Computed values

Ga2Ge3Bi5 (I4/mmm, no. 139) by r2SCAN+rVV10 -> density 9.00 g/cm³, energy above competing phases 210 meV/atom, cohesive energy 2.89 eV/atom, states at Fermi level 0.53 per eV per atom
LAH (LiAlH4) (Pnc2, no. 30) by r2SCAN meta-GGA -> net moment 0.0 μB per atom
NbCr2C2 (01-15) surface (R-3m, no. 166) by r2SCAN meta-GGA -> work function 4.1 eV
GdLuY2RuBr5 (P1, no. 1) by r2SCAN meta-GGA -> bulk modulus 22 GPa
PtRh2Se5 (C2/m, no. 12) by r2SCAN+rVV10 -> energy of formation -0.4 eV per atom
Ti2SnO5 (Pbca, no. 61) by r2SCAN+rVV10 -> volume 12 Å³ per atom
LaNbS4 (P21/c) by r2SCAN+rVV10 -> energy of formation -1.6 eV per atom
MoCoP2 (P63/mmc) by r2SCAN meta-GGA -> volume 13 Å³ per atom
YCo2Cu (R-3m, no. 166) by r2SCAN meta-GGA -> net moment 0.6 μB per atom
CoSb2Te5 (P-3m1, no. 164) by r2SCAN+rVV10 -> energy of formation 0.0 eV per atom
Zn5N3 (P-3m1, no. 164) by r2SCAN meta-GGA -> volume 13 Å³ per atom
NbWS5 (Pm, no. 6) by r2SCAN+rVV10 -> energy of formation -0.9 eV per atom